Compound; Space group; Method; Weight fraction released as O2 in the first step [%]
Ra3BaCo4O12; Cm; r2SCAN+U; 1.3